Relaxed structures from a DFT study of Ag on Ge's site in Ge (Fd-3m)

They can include metastable forms and reference structures, such as a clean host or a free molecule. Learned potentials proposed many of the starting structures, and made any amorphous part.

A periodic cell (AgGe255, charge -1), relaxed in r2SCAN:
256
Lattice="-11.352 11.352 11.352 11.352 -11.352 11.352 11.352 11.352 -11.352" pbc="T T T"
Ge 11.317 11.367 -8.576
Ge 9.937 9.933 -7.117
Ge 14.187 5.674 -5.676
Ge 5.673 8.511 -5.674
Ge 11.348 8.514 -5.687
Ge 8.515 11.353 -5.699
Ge 7.099 4.258 -4.255
Ge 12.769 4.256 -4.255
Ge 9.934 7.097 -4.261
Ge 15.6 7.099 -4.26
Ge 7.099 9.937 -4.267
Ge 4.261 18.439 -4.26
Ge 18.446 4.253 -4.234
Ge 4.256 7.095 -4.248
Ge 2.822 2.803 -2.776
Ge 8.515 2.837 -2.834
Ge 14.188 2.839 -2.834
Ge 5.684 5.677 -2.836
Ge 11.352 5.678 -2.838
Ge 2.838 8.523 -2.836
Ge 8.519 8.52 -2.844
Ge 5.682 11.358 -2.844
Ge 2.839 14.19 -2.838
Ge 7.097 1.416 -1.416
Ge 12.77 1.416 -1.417
Ge 4.262 4.268 -1.416
Ge 9.933 4.26 -1.417
Ge 15.605 4.26 -1.416
Ge 1.429 7.101 -1.416
Ge 7.103 7.105 -1.421
Ge 12.768 7.104 -1.423
Ge 4.266 9.942 -1.421
Ge 9.937 9.942 -1.425
Ge 1.421 12.771 -1.417
Ge 7.103 12.776 -1.425
Ge 4.265 15.606 -1.423
Ge 1.421 18.444 -1.416
Ge 1.482 1.355 -1.297
Ag -0.001 2.838 0
Ge 5.677 2.838 0
Ge 11.351 2.838 0
Ge 17.026 2.838 0
Ge 8.517 5.683 0.003
Ge 14.186 5.683 -0.002
Ge 2.92 5.758 0.009
Ge -0.001 8.516 0
Ge 11.351 8.522 0
Ge 5.719 8.558 -0.001
Ge 2.845 11.356 0.003
Ge 8.533 11.372 -0.001
Ge -0.001 14.19 0
Ge 5.684 14.19 0
Ge 2.845 17.024 -0.002
Ge -0.001 19.864 0
Ge 21.22 1.355 1.297
Ge 1.482 4.321 1.297
Ge 4.262 1.408 1.416
Ge 9.933 1.416 1.418
Ge 15.605 1.416 1.416
Ge 7.097 4.26 1.416
Ge 12.77 4.26 1.418
Ge 9.935 7.104 1.423
Ge 4.318 7.157 1.422
Ge 1.421 9.936 1.416
Ge 7.125 9.963 1.424
Ge 4.265 12.774 1.423
Ge 1.421 15.609 1.418
Ge 8.519 -2.844 2.845
Ge 5.684 -0.001 2.836
Ge 11.352 -0.002 2.839
Ge 17.018 -0.01 2.837
Ge 8.515 2.839 2.835
Ge 14.188 2.837 2.835
Ge 19.88 2.803 2.777
Ge 2.822 2.873 2.776
Ge 0.034 5.661 2.777
Ge 5.685 5.686 2.837
Ge 11.351 5.678 2.839
Ge 17.018 5.677 2.836
Ge 2.847 8.524 2.837
Ge 8.522 8.528 2.849
Ge 0 11.353 2.835
Ge 5.689 11.361 2.849
Ge -2.841 14.19 2.839
Ge 2.839 14.19 2.839
Ge -0.001 17.026 2.835
Ge 2.838 19.857 2.836
Ge 4.256 -1.419 4.249
Ge 1.404 1.434 4.191
Ge 18.446 1.423 4.235
Ge -1.405 4.242 4.191
Ge 4.257 4.253 4.235
Ge 1.414 7.095 4.235
Ge 7.099 -4.261 4.268
Ge 12.767 -4.268 4.28
Ge 9.934 -1.421 4.261
Ge 15.6 -1.423 4.26
Ge 7.099 1.418 4.256
Ge 12.769 1.42 4.255
Ge 9.933 4.256 4.255
Ge 15.603 4.258 4.256
Ge 7.102 7.099 4.26
Ge 12.768 7.096 4.261
Ge -1.42 9.938 4.256
Ge 4.261 9.941 4.26
Ge 9.936 9.944 4.28
Ge -4.259 12.773 4.261
Ge 1.417 12.772 4.255
Ge 7.106 12.774 4.28
Ge -1.418 15.608 4.255
Ge 4.258 15.607 4.261
Ge -4.262 18.439 4.26
Ge 1.419 18.442 4.256
Ge 2.821 0.016 5.636
Ge -0.001 2.838 5.641
Ge -2.823 5.66 5.636
Ge 8.515 -5.677 5.7
Ge 14.173 -5.692 5.716
Ge 5.673 -2.835 5.675
Ge 11.348 -2.838 5.687
Ge 8.515 0.003 5.676
Ge 14.187 0.002 5.676
Ge 5.676 2.841 5.665
Ge 11.351 2.838 5.676
Ge 17.027 2.835 5.665
Ge 2.836 5.675 5.653
Ge 8.516 5.674 5.676
Ge 14.187 5.673 5.676
Ge -5.674 8.511 5.675
Ge 0.003 8.515 5.665
Ge 5.678 8.517 5.677
Ge 11.355 8.513 5.687
Ge -2.836 11.354 5.676
Ge 2.835 11.355 5.676
Ge 8.529 11.368 5.716
Ge -5.676 14.187 5.687
Ge -0.001 14.19 5.676
Ge 5.675 14.193 5.687
Ge -2.837 17.025 5.676
Ge 9.937 -4.257 7.118
Ge 1.415 -1.408 7.072
Ge 7.09 -1.411 7.092
Ge 12.771 -1.414 7.097
Ge -1.417 1.422 7.071
Ge 4.245 1.423 7.072
Ge 9.934 1.42 7.097
Ge 15.61 1.421 7.091
Ge -4.246 4.253 7.072
Ge 1.415 4.254 7.071
Ge 7.093 4.255 7.091
Ge 12.769 4.256 7.097
Ge -1.416 7.084 7.072
Ge 4.252 7.091 7.085
Ge 9.932 7.09 7.097
Ge -4.25 9.929 7.092
Ge 1.416 9.932 7.092
Ge 7.094 9.933 7.104
Ge 12.766 9.933 7.118
Ge -7.095 12.775 7.118
Ge -1.419 12.772 7.097
Ge 4.251 12.77 7.097
Ge 12.756 -7.11 7.161
Ge 5.666 -5.666 8.516
Ge 2.829 -2.824 8.503
Ge 8.503 -2.828 8.516
Ge -0.002 0.006 8.499
Ge 5.662 0.009 8.503
Ge 11.351 0.002 8.517
Ge -2.832 2.837 8.499
Ge 2.831 2.839 8.499
Ge 8.511 2.838 8.514
Ge -5.663 5.667 8.503
Ge 0.001 5.67 8.499
Ge 5.669 5.67 8.508
Ge 11.352 5.674 8.518
Ge -8.504 8.504 8.515
Ge -2.83 8.5 8.503
Ge 2.832 8.508 8.508
Ge 8.512 8.505 8.516
Ge -5.667 11.342 8.515
Ge -0.001 11.35 8.514
Ge 5.666 11.351 8.516
Ge 8.528 -8.479 8.576
Ge 11.317 -5.691 8.576
Ge 7.033 -4.195 9.931
Ge 4.226 -1.389 9.928
Ge 9.929 -1.416 9.936
Ge 1.409 1.428 9.925
Ge 7.085 1.422 9.929
Ge -1.41 4.248 9.925
Ge 4.248 4.252 9.927
Ge 9.93 4.257 9.935
Ge -4.227 7.065 9.928
Ge 1.413 7.086 9.927
Ge 7.085 7.086 9.931
Ge -7.034 9.871 9.931
Ge -1.417 9.924 9.929
Ge 4.248 9.923 9.931
Ge 9.922 9.927 9.936
Ge 7.088 12.76 9.936
Ge 9.868 -7.031 10.055
Ge 8.431 -5.594 11.344
Ge 8.506 0.004 11.35
Ge -8.432 11.27 11.344
Ge -2.835 11.345 11.35
Ge 5.632 -2.794 11.353
Ge 2.818 0.02 11.353
Ge -0.001 2.838 11.352
Ge 5.667 2.838 11.352
Ge -2.819 5.656 11.353
Ge 2.818 5.656 11.351
Ge 8.506 5.672 11.355
Ge -5.633 8.47 11.353
Ge -0.001 8.506 11.352
Ge 5.632 8.47 11.351
Ge 2.834 11.345 11.355
Ge 8.431 11.27 11.361
Ge 7.088 -7.084 12.769
Ge 9.922 -4.251 12.769
Ge 4.248 -4.247 12.773
Ge 1.413 -1.41 12.777
Ge 7.085 -1.41 12.773
Ge -1.41 1.428 12.78
Ge 4.248 1.424 12.777
Ge 9.93 1.419 12.77
Ge 1.409 4.248 12.78
Ge -4.249 4.252 12.777
Ge 7.085 4.254 12.775
Ge -7.086 7.086 12.773
Ge -1.415 7.086 12.777
Ge 4.226 7.065 12.776
Ge 9.929 7.092 12.768
Ge -9.923 9.927 12.768
Ge -4.249 9.923 12.773
Ge 1.416 9.924 12.775
Ge 7.033 9.871 12.774
Ge 2.832 -2.832 14.197
Ge 8.512 -2.829 14.188
Ge 0.001 0.006 14.205
Ge 5.669 0.006 14.197
Ge -2.832 2.839 14.205
Ge 2.831 2.837 14.205
Ge -5.67 5.67 14.197
Ge -0.002 5.67 14.205
Ge 5.662 5.667 14.201
Ge 2.829 8.5 14.201
Ge 8.503 8.504 14.189
Ge 7.094 -4.257 15.601
Ge 4.252 -1.415 15.62
Ge 1.415 1.422 15.633
Ge -1.417 4.254 15.633
Ge 4.245 4.253 15.632
Ge 2.836 0.001 17.052
Ge -0.001 2.838 17.064
Ge -1.405 1.434 18.513
Ge 0.035 0.015 19.928
